Relaxed structures from a DFT study of interstitial Be at the threading edge (a-type) dislocation in AlN (P63mc)

They can include metastable forms and reference structures, such as a clean host or a free molecule. Learned potentials proposed many of the starting structures, and made any amorphous part.

The defect in the perfect supercell (Al336BeN336, charge +1, net moment 1 μB), relaxed in r2SCAN:
673
Lattice="17.088 -18.8346 0 20.1949 18.8346 0 0 0 9.9566" pbc="T T T"
Al 16.961 -17.116 0.108
Al 18.642 -14.205 0.107
Al 3.234 1.719 0.108
N 17.069 -17.053 1.947
N 15.547 -14.359 1.877
N 21.736 -14.358 1.877
N 18.642 -14.329 1.947
N 10.88 -11.663 1.884
N 13.988 -11.665 1.885
N 17.087 -11.652 1.886
N 20.196 -11.652 1.886
N 23.295 -11.665 1.885
N 9.324 -8.972 1.884
N 12.431 -8.973 1.884
N 15.533 -8.965 1.885
N 18.642 -8.964 1.886
N 21.75 -8.965 1.885
N 24.852 -8.972 1.884
N 7.77 -6.282 1.884
N 10.877 -6.281 1.884
N 13.981 -6.277 1.884
N 17.088 -6.275 1.884
N 20.196 -6.275 1.884
N 23.302 -6.276 1.883
N 26.406 -6.28 1.883
N 29.513 -6.281 1.883
N 6.218 -3.593 1.885
N 9.324 -3.591 1.884
N 12.429 -3.587 1.883
N 15.535 -3.585 1.883
N 18.642 -3.585 1.883
N 21.749 -3.585 1.882
N 24.855 -3.586 1.882
N 27.96 -3.589 1.883
N 31.066 -3.591 1.884
N 1.554 -0.884 1.877
N 4.668 -0.904 1.886
N 7.772 -0.9 1.886
N 10.877 -0.897 1.884
N 13.983 -0.895 1.883
N 17.089 -0.894 1.882
N 20.195 -0.894 1.882
N 23.302 -0.894 1.882
N 26.407 -0.896 1.883
N 29.512 -0.898 1.884
N 32.618 -0.9 1.886
N 35.722 -0.904 1.886
N 3.126 1.781 1.947
N 6.222 1.79 1.886
N 9.325 1.793 1.885
N 12.43 1.795 1.883
N 15.536 1.796 1.882
N 18.642 1.797 1.882
N 21.748 1.797 1.882
N 24.855 1.796 1.882
N 27.96 1.795 1.883
N 31.064 1.793 1.885
N 34.167 1.789 1.886
N 7.76 4.48 1.885
N 10.87 4.483 1.884
N 13.979 4.485 1.882
N 17.088 4.487 1.882
N 20.195 4.487 1.882
N 23.303 4.487 1.882
N 26.41 4.486 1.883
N 29.519 4.484 1.884
N 32.63 4.48 1.885
N 9.315 7.171 1.884
N 12.424 7.173 1.883
N 15.533 7.176 1.882
N 18.641 7.178 1.882
N 21.749 7.178 1.882
N 24.857 7.177 1.883
N 27.965 7.175 1.883
N 10.87 9.863 1.883
N 13.978 9.864 1.883
N 17.087 9.867 1.883
N 20.195 9.869 1.883
N 23.303 9.869 1.883
N 26.41 9.866 1.883
N 15.532 12.553 1.883
N 18.642 12.559 1.884
N 21.749 12.562 1.884
N 24.856 12.559 1.884
N 17.084 15.242 1.885
N 20.195 15.254 1.885
N 23.302 15.254 1.885
Al 13.979 -15.251 2.478
Al 17.077 -15.242 2.508
Al 20.206 -15.242 2.508
Al 12.429 -12.558 2.475
Al 15.536 -12.554 2.478
Al 21.747 -12.554 2.478
Al 18.642 -12.51 2.505
Al 10.876 -9.868 2.473
Al 13.982 -9.865 2.474
Al 23.301 -9.865 2.474
Al 26.407 -9.867 2.473
Al 17.085 -9.85 2.478
Al 20.198 -9.85 2.478
Al 9.324 -7.179 2.473
Al 12.43 -7.176 2.473
Al 15.534 -7.168 2.474
Al 18.642 -7.165 2.474
Al 21.75 -7.167 2.474
Al 24.854 -7.175 2.473
Al 27.959 -7.177 2.472
Al 4.662 -4.487 2.474
Al 7.774 -4.491 2.474
Al 10.879 -4.487 2.473
Al 13.983 -4.482 2.473
Al 17.089 -4.479 2.473
Al 20.196 -4.478 2.472
Al 23.302 -4.481 2.472
Al 26.406 -4.485 2.472
Al 29.51 -4.488 2.473
Al 3.11 -1.796 2.478
Al 6.227 -1.806 2.478
Al 9.33 -1.799 2.474
Al 12.433 -1.794 2.473
Al 15.537 -1.791 2.472
Al 18.643 -1.789 2.472
Al 21.748 -1.79 2.471
Al 24.853 -1.792 2.472
Al 27.956 -1.796 2.472
Al 31.059 -1.799 2.474
Al 34.163 -1.806 2.478
Al 1.553 0.883 2.508
Al 4.702 0.872 2.505
Al 7.784 0.891 2.478
Al 10.882 0.896 2.474
Al 13.985 0.899 2.472
Al 17.09 0.9 2.471
Al 20.195 0.9 2.471
Al 23.3 0.899 2.471
Al 26.405 0.898 2.472
Al 29.507 0.895 2.474
Al 32.606 0.891 2.478
Al 35.688 0.872 2.505
Al 6.216 3.584 2.478
Al 9.322 3.587 2.474
Al 12.429 3.588 2.472
Al 15.535 3.59 2.471
Al 18.642 3.59 2.471
Al 21.748 3.59 2.471
Al 24.855 3.589 2.471
Al 27.961 3.588 2.472
Al 31.067 3.586 2.474
Al 7.766 6.277 2.475
Al 10.873 6.278 2.473
Al 13.981 6.279 2.472
Al 17.088 6.28 2.471
Al 20.195 6.28 2.471
Al 23.302 6.28 2.471
Al 26.409 6.279 2.472
Al 29.516 6.278 2.473
Al 12.426 8.967 2.472
Al 15.534 8.968 2.472
Al 18.641 8.97 2.472
Al 21.748 8.97 2.472
Al 24.856 8.969 2.472
Al 27.963 8.968 2.472
Al 13.978 11.656 2.472
Al 17.087 11.658 2.472
Al 20.195 11.66 2.473
Al 23.302 11.66 2.473
Al 26.41 11.658 2.473
Al 15.528 14.343 2.474
Al 18.639 14.348 2.474
Al 21.748 14.35 2.475
Al 20.191 17.039 2.478
N 13.987 -15.25 4.378
N 17.087 -15.247 4.387
N 20.196 -15.247 4.387
N 12.433 -12.56 4.375
N 15.54 -12.561 4.378
N 21.743 -12.561 4.378
N 18.642 -12.528 4.378
N 10.878 -9.869 4.373
N 13.984 -9.869 4.375
N 17.087 -9.858 4.376
N 20.196 -9.858 4.376
N 23.299 -9.869 4.374
N 26.405 -9.869 4.373
N 9.324 -7.178 4.373
N 12.431 -7.178 4.373
N 15.535 -7.172 4.373
N 18.642 -7.17 4.373
N 21.749 -7.171 4.373
N 24.853 -7.177 4.372
N 27.959 -7.178 4.372
N 4.66 -4.482 4.375
N 7.772 -4.489 4.373
N 10.878 -4.487 4.373
N 13.983 -4.483 4.372
N 17.089 -4.481 4.372
N 20.195 -4.481 4.372
N 23.301 -4.483 4.372
N 26.406 -4.486 4.372
N 29.512 -4.487 4.372
N 3.106 -1.789 4.378
N 6.221 -1.8 4.376
N 9.326 -1.797 4.374
N 12.431 -1.794 4.372
N 15.536 -1.792 4.372
N 18.642 -1.791 4.371
N 21.748 -1.791 4.371
N 24.854 -1.793 4.371
N 27.958 -1.795 4.372
N 31.063 -1.797 4.373
N 34.169 -1.8 4.376
N 1.553 0.894 4.387
N 4.686 0.881 4.378
N 7.776 0.893 4.376
N 10.878 0.896 4.373
N 13.983 0.898 4.372
N 17.089 0.899 4.371
N 20.195 0.9 4.371
N 23.301 0.899 4.371
N 26.407 0.898 4.372
N 29.511 0.895 4.373
N 32.614 0.893 4.376
N 35.704 0.881 4.378
N 6.208 3.584 4.378
N 9.317 3.586 4.374
N 12.426 3.588 4.372
N 15.534 3.59 4.371
N 18.642 3.591 4.371
N 21.749 3.591 4.371
N 24.856 3.59 4.371
N 27.964 3.588 4.372
N 31.072 3.586 4.375
N 7.762 6.275 4.375
N 10.87 6.277 4.373
N 13.979 6.279 4.372
N 17.088 6.28 4.371
N 20.195 6.281 4.371
N 23.303 6.281 4.371
N 26.41 6.28 4.372
N 29.519 6.277 4.373
N 12.425 8.967 4.372
N 15.534 8.97 4.372
N 18.642 8.972 4.372
N 21.749 8.972 4.372
N 24.856 8.971 4.372
N 27.964 8.969 4.372
N 13.978 11.657 4.372
N 17.088 11.661 4.372
N 20.195 11.663 4.373
N 23.302 11.663 4.373
N 26.409 11.66 4.373
N 15.53 14.347 4.373
N 18.642 14.353 4.374
N 21.749 14.355 4.375
N 20.196 17.046 4.378
Al 17.063 -17.056 4.936
Al 18.641 -14.323 4.936
Al 3.132 1.778 4.936
Al 15.531 -14.349 4.977
Al 21.752 -14.349 4.977
Al 10.875 -11.661 4.963
Al 13.981 -11.659 4.966
Al 23.302 -11.659 4.966
Al 17.082 -11.643 4.971
Al 20.201 -11.643 4.971
Al 9.322 -8.972 4.962
Al 12.428 -8.97 4.963
Al 15.532 -8.96 4.964
Al 18.642 -8.958 4.964
Al 21.752 -8.96 4.964
Al 24.855 -8.969 4.963
Al 7.771 -6.283 4.962
Al 10.877 -6.281 4.962
Al 13.981 -6.275 4.962
Al 17.088 -6.271 4.962
Al 20.196 -6.271 4.962
Al 23.303 -6.274 4.962
Al 26.407 -6.279 4.961
Al 29.512 -6.282 4.961
Al 6.22 -3.597 4.964
Al 9.326 -3.592 4.963
Al 12.431 -3.587 4.962
Al 15.536 -3.584 4.961
Al 18.642 -3.582 4.961
Al 21.749 -3.583 4.961
Al 24.854 -3.586 4.961
Al 27.958 -3.589 4.961
Al 31.063 -3.593 4.962
Al 1.553 -0.903 4.977
Al 4.673 -0.912 4.971
Al 7.777 -0.903 4.965
Al 10.881 -0.898 4.963
Al 13.985 -0.895 4.961
Al 17.09 -0.893 4.961
Al 20.195 -0.893 4.96
Al 23.301 -0.894 4.96
Al 26.405 -0.896 4.961
Al 29.508 -0.899 4.962
Al 32.612 -0.903 4.964
Al 35.717 -0.912 4.971
Al 6.232 1.789 4.971
Al 9.331 1.793 4.964
Al 12.433 1.795 4.962
Al 15.537 1.796 4.961
Al 18.642 1.797 4.96
Al 21.748 1.797 4.96
Al 24.853 1.796 4.961
Al 27.957 1.794 4.962
Al 31.058 1.792 4.964
Al 34.158 1.789 4.971
Al 7.769 4.484 4.966
Al 10.875 4.484 4.963
Al 13.982 4.486 4.961
Al 17.089 4.487 4.96
Al 20.195 4.487 4.96
Al 23.302 4.487 4.96
Al 26.408 4.486 4.961
Al 29.514 4.484 4.963
Al 32.621 4.483 4.966
Al 9.32 7.174 4.963
Al 12.427 7.174 4.961
Al 15.534 7.175 4.961
Al 18.642 7.176 4.96
Al 21.748 7.176 4.961
Al 24.855 7.176 4.961
Al 27.962 7.175 4.962
Al 10.872 9.864 4.962
Al 13.979 9.863 4.961
Al 17.087 9.865 4.961
Al 20.195 9.866 4.961
Al 23.302 9.866 4.961
Al 26.409 9.865 4.962
Al 15.531 12.551 4.962
Al 18.64 12.555 4.963
Al 21.748 12.556 4.963
Al 24.856 12.555 4.963
Al 17.081 15.238 4.964
Al 20.194 15.245 4.966
Al 23.303 15.245 4.966
N 17.031 -17.075 6.81
N 18.642 -14.284 6.81
N 3.164 1.76 6.81
N 15.556 -14.363 6.882
N 21.727 -14.363 6.882
N 10.88 -11.664 6.863
N 13.99 -11.667 6.867
N 23.293 -11.666 6.867
N 17.084 -11.643 6.869
N 20.199 -11.643 6.869
N 9.324 -8.973 6.862
N 12.432 -8.973 6.863
N 15.532 -8.963 6.863
N 18.642 -8.961 6.864
N 21.751 -8.963 6.863
N 24.852 -8.972 6.863
N 7.77 -6.283 6.862
N 10.877 -6.282 6.862
N 13.981 -6.276 6.862
N 17.088 -6.274 6.862
N 20.196 -6.274 6.862
N 23.303 -6.275 6.861
N 26.406 -6.28 6.861
N 29.513 -6.281 6.861
N 6.219 -3.595 6.863
N 9.325 -3.591 6.862
N 12.429 -3.587 6.861
N 15.535 -3.585 6.861
N 18.642 -3.584 6.861
N 21.749 -3.584 6.861
N 24.855 -3.586 6.861
N 27.959 -3.589 6.861
N 31.065 -3.591 6.862
N 1.554 -0.874 6.882
N 4.673 -0.91 6.869
N 7.774 -0.902 6.864
N 10.878 -0.898 6.862
N 13.983 -0.895 6.861
N 17.089 -0.894 6.86
N 20.195 -0.894 6.86
N 23.301 -0.894 6.86
N 26.407 -0.896 6.861
N 29.511 -0.898 6.862
N 32.615 -0.902 6.864
N 35.717 -0.91 6.869
N 6.23 1.788 6.869
N 9.328 1.793 6.863
N 12.431 1.795 6.861
N 15.536 1.796 6.86
N 18.642 1.797 6.86
N 21.748 1.797 6.86
N 24.854 1.796 6.86
N 27.959 1.795 6.861
N 31.062 1.793 6.863
N 34.159 1.788 6.869
N 7.758 4.479 6.867
N 10.87 4.483 6.863
N 13.979 4.485 6.861
N 17.088 4.487 6.86
N 20.195 4.487 6.86
N 23.303 4.487 6.86
N 26.41 4.486 6.861
N 29.52 4.484 6.863
N 32.632 4.479 6.867
N 9.314 7.171 6.863
N 12.424 7.173 6.861
N 15.533 7.176 6.861
N 18.641 7.178 6.86
N 21.749 7.178 6.861
N 24.857 7.177 6.861
N 27.965 7.175 6.862
N 10.87 9.863 6.862
N 13.978 9.863 6.861
N 17.087 9.867 6.861
N 20.195 9.869 6.861
N 23.303 9.869 6.862
N 26.41 9.866 6.862
N 15.532 12.553 6.861
N 18.642 12.56 6.863
N 21.749 12.562 6.863
N 24.856 12.559 6.863
N 17.083 15.24 6.863
N 20.196 15.256 6.867
N 23.301 15.256 6.867
Al 17.137 -15.276 7.377
Al 20.146 -15.276 7.377
Al 18.642 -12.525 7.439
Al 18.643 -1.789 7.45
Al 21.748 -1.79 7.45
Al 24.853 -1.792 7.45
Al 4.688 0.88 7.439
Al 17.09 0.9 7.45
Al 20.195 0.9 7.449
Al 23.3 0.9 7.449
Al 35.701 0.879 7.439
Al 1.553 0.952 7.377
Al 15.535 3.59 7.45
Al 18.642 3.59 7.449
Al 21.748 3.59 7.449
Al 24.855 3.589 7.45
Al 17.088 6.28 7.45
Al 20.195 6.28 7.45
Al 23.302 6.28 7.45
Al 13.986 -15.255 7.453
Al 12.43 -12.559 7.453
Al 15.543 -12.559 7.453
Al 21.74 -12.558 7.453
Al 10.876 -9.868 7.452
Al 13.984 -9.866 7.452
Al 23.3 -9.865 7.452
Al 26.407 -9.867 7.451
Al 17.085 -9.847 7.452
Al 20.198 -9.847 7.452
Al 9.324 -7.179 7.451
Al 12.43 -7.177 7.451
Al 15.534 -7.167 7.452
Al 18.642 -7.164 7.452
Al 21.751 -7.166 7.451
Al 24.854 -7.175 7.451
Al 27.959 -7.178 7.451
Al 4.662 -4.485 7.452
Al 7.774 -4.492 7.452
Al 10.88 -4.488 7.451
Al 13.983 -4.482 7.451
Al 17.089 -4.478 7.451
Al 20.196 -4.478 7.451
Al 23.302 -4.48 7.45
Al 26.405 -4.485 7.45
Al 29.51 -4.489 7.451
Al 3.11 -1.788 7.453
Al 6.229 -1.808 7.452
Al 9.331 -1.8 7.452
Al 12.433 -1.794 7.451
Al 15.537 -1.79 7.45
Al 27.956 -1.796 7.451
Al 31.058 -1.8 7.452
Al 34.16 -1.808 7.452
Al 7.786 0.89 7.452
Al 10.883 0.895 7.451
Al 13.986 0.899 7.45
Al 26.404 0.898 7.45
Al 29.506 0.895 7.451
Al 32.603 0.889 7.452
Al 6.209 3.58 7.453
Al 9.321 3.586 7.452
Al 12.429 3.588 7.451
Al 27.961 3.588 7.451
Al 31.069 3.585 7.452
Al 7.765 6.276 7.452
Al 10.873 6.277 7.451
Al 13.981 6.279 7.45
Al 26.409 6.279 7.45
Al 29.517 6.277 7.451
Al 12.426 8.967 7.451
Al 15.534 8.969 7.45
Al 18.641 8.97 7.45
Al 21.748 8.97 7.45
Al 24.855 8.969 7.451
Al 27.963 8.968 7.451
Al 13.977 11.656 7.451
Al 17.087 11.659 7.451
Al 20.195 11.66 7.451
Al 23.302 11.66 7.451
Al 26.41 11.658 7.451
Al 15.527 14.343 7.451
Al 18.639 14.35 7.452
Al 21.748 14.352 7.452
Al 20.192 17.047 7.453
Be 18.642 -16.146 8.956
N 23.301 -4.482 9.35
N 15.536 -1.792 9.35
N 18.642 -1.79 9.35
N 21.748 -1.791 9.349
N 24.853 -1.793 9.35
N 13.983 0.898 9.35
N 17.089 0.9 9.349
N 20.195 0.9 9.349
N 23.301 0.899 9.349
N 26.406 0.898 9.35
N 15.533 3.59 9.35
N 18.642 3.591 9.349
N 21.749 3.591 9.349
N 24.857 3.59 9.35
N 17.087 6.281 9.35
N 20.195 6.282 9.349
N 23.303 6.281 9.35
N 18.642 8.972 9.35
N 14.008 -15.258 9.356
N 17.195 -15.31 9.38
N 20.087 -15.311 9.38
N 12.438 -12.563 9.353
N 15.557 -12.576 9.356
N 21.726 -12.576 9.356
N 18.642 -12.517 9.354
N 10.879 -9.871 9.351
N 13.989 -9.874 9.353
N 17.087 -9.851 9.353
N 20.196 -9.851 9.353
N 23.294 -9.874 9.353
N 26.403 -9.87 9.351
N 9.325 -7.179 9.351
N 12.432 -7.18 9.351
N 15.535 -7.17 9.351
N 18.642 -7.167 9.351
N 21.749 -7.17 9.351
N 24.852 -7.179 9.351
N 27.958 -7.179 9.35
N 4.658 -4.476 9.353
N 7.773 -4.49 9.351
N 10.879 -4.489 9.351
N 13.983 -4.483 9.351
N 17.089 -4.48 9.35
N 20.195 -4.48 9.35
N 26.405 -4.487 9.35
N 29.511 -4.488 9.35
N 3.103 -1.767 9.356
N 6.227 -1.804 9.353
N 9.329 -1.799 9.352
N 12.432 -1.794 9.351
N 27.958 -1.796 9.35
N 31.061 -1.799 9.351
N 34.162 -1.804 9.353
N 4.696 0.875 9.354
N 7.782 0.889 9.353
N 10.88 0.895 9.351
N 29.51 0.895 9.351
N 32.607 0.889 9.353
N 35.694 0.876 9.354
N 1.554 1.019 9.381
N 6.187 3.576 9.356
N 9.311 3.585 9.353
N 12.424 3.588 9.351
N 27.966 3.588 9.351
N 31.079 3.585 9.353
N 7.756 6.271 9.353
N 10.868 6.276 9.351
N 13.979 6.279 9.35
N 26.411 6.28 9.35
N 29.521 6.277 9.351
N 12.424 8.967 9.35
N 15.534 8.97 9.35
N 21.749 8.973 9.35
N 24.856 8.972 9.35
N 27.964 8.969 9.351
N 13.978 11.657 9.35
N 17.089 11.663 9.351
N 20.196 11.665 9.351
N 23.301 11.665 9.351
N 26.409 11.662 9.351
N 15.529 14.345 9.351
N 18.644 14.359 9.353
N 21.749 14.361 9.353
N 20.199 17.068 9.356
Al 15.551 -14.361 9.938
Al 21.733 -14.36 9.939
Al 10.878 -11.663 9.941
Al 13.987 -11.666 9.942
Al 23.297 -11.665 9.942
Al 17.078 -11.626 9.946
Al 20.205 -11.626 9.946
Al 9.324 -8.973 9.94
Al 12.431 -8.972 9.941
Al 15.531 -8.957 9.943
Al 18.642 -8.952 9.943
Al 21.753 -8.957 9.943
Al 24.853 -8.971 9.94
Al 7.771 -6.284 9.941
Al 10.878 -6.282 9.94
Al 13.981 -6.274 9.941
Al 17.088 -6.27 9.941
Al 20.197 -6.269 9.941
Al 23.303 -6.273 9.94
Al 26.406 -6.28 9.94
Al 29.512 -6.282 9.94
Al 6.223 -3.599 9.943
Al 9.328 -3.594 9.941
Al 12.431 -3.587 9.94
Al 15.536 -3.583 9.94
Al 18.642 -3.582 9.939
Al 21.749 -3.583 9.939
Al 24.854 -3.585 9.939
Al 27.957 -3.59 9.94
Al 31.062 -3.594 9.941
Al 1.553 -0.88 9.939
Al 4.686 -0.924 9.946
Al 7.782 -0.906 9.944
Al 10.882 -0.899 9.941
Al 13.985 -0.895 9.94
Al 17.09 -0.893 9.939
Al 20.195 -0.893 9.939
Al 23.301 -0.894 9.939
Al 26.405 -0.896 9.939
Al 29.507 -0.9 9.941
Al 32.607 -0.906 9.943
Al 35.704 -0.924 9.946
Al 6.249 1.784 9.946
Al 9.334 1.792 9.943
Al 12.434 1.795 9.94
Al 15.537 1.796 9.939
Al 18.643 1.797 9.939
Al 21.748 1.797 9.939
Al 24.853 1.796 9.939
Al 27.956 1.794 9.94
Al 31.055 1.791 9.943
Al 34.141 1.784 9.946
Al 7.761 4.482 9.942
Al 10.872 4.484 9.94
Al 13.981 4.486 9.939
Al 17.088 4.487 9.939
Al 20.195 4.487 9.938
Al 23.302 4.487 9.939
Al 26.409 4.486 9.939
Al 29.517 4.484 9.94
Al 32.629 4.481 9.942
Al 9.317 7.173 9.941
Al 12.426 7.174 9.94
Al 15.534 7.176 9.939
Al 18.642 7.177 9.939
Al 21.749 7.177 9.939
Al 24.856 7.176 9.939
Al 27.964 7.175 9.94
Al 10.871 9.863 9.94
Al 13.979 9.863 9.939
Al 17.088 9.866 9.939
Al 20.195 9.867 9.939
Al 23.302 9.867 9.94
Al 26.409 9.865 9.94
Al 15.53 12.551 9.94
Al 18.642 12.557 9.94
Al 21.748 12.559 9.941
Al 24.855 12.557 9.94
Al 17.079 15.235 9.943
Al 20.196 15.252 9.942
Al 23.3 15.252 9.942
